First-principles data

compound	symmetry	system	theory	remark	result
TaP	P-6m2	-	r2SCAN+rVV10	-	density of electronic states g(E) within roughly 0.2 eV on either side of the Fermi level 0.138 states/eV per atom
Al₂BrCl₂P	P2/m	+1.5% shear deformation between [001] and [010]	HSEsol	doubtful: the cell may not be fully relaxed	calculated smallest valence-to-conduction band gap at the same k-point 2.683 eV